First-principles data

PdSe2 [P21/c], -1% biaxial strain in the (010) plane by r2SCAN+rVV10 -> energy relative to the unstrained cell 1.690 meV/atom, mean in-plane stress, positive in tension -1.204 GPa
Ge3Sc2Se3Te3 [R3m, rhombohedral], biaxially strained by +3.6% in the (0001) plane by HSE06 -> theoretical band gap 0.00 eV
CuNi2IO6 [R3] by PET-OMat-S (machine-learned potential) -> bulk modulus 141 GPa
Fr9Bi2Sb [Immm, orthorhombic], biaxially strained by -2.25% in the (010) plane by HSE06 -> longest distance from Fr to its first shell of neighbours 5.111 Å, strain normal to the (010) plane 3.775 %
Sc3InSe3S3 [R3] by PBEsol -> volume 22.4 Å³/atom
Ni3Au3Sn2 [Pm, monoclinic], (001) plane strained biaxially by +1.6%, remaining dimensions unchanged by r2SCAN -> density of states within about 0.2 eV of the Fermi level 0.528 states/eV per atom, energy relative to the unstrained cell 6.907 meV/atom, mean in-plane stress, positive in tension 4.235 GPa
Cr3Zn3O8 [R-3m] by r2SCAN -> volume 10.4 Å³/atom
Ti4ZnRh [P4/nmm, tetragonal], ε_[110] = +1.5%, uniaxial by PBEsol -> volume 15.3 Å³/atom